[HSE06 on r2SCAN geometries] amorphous InGaZnO4 (cooled at 270 K/ps), Zn atom (neighbours O at 1.90, 1.91, 1.99 and 2.22 Å; nearest metal Zn at 2.68 Å; 2.7 Å from the defect) at an O vacancy (charge +2; the missing O was bonded to 2 Ga and 1 Zn; nearest metals Ga at 2.1 Å, Ga at 2.7 Å, Zn at 2.7 Å, Ga at 3.4 Å and Zn at 3.9 Å) (remark: such values missed their lab check; a learned potential made the glass): C_Q (e²qQ/h) of ⁶⁷Zn = 38.6 MHz, EFG asymmetry parameter η = 0.88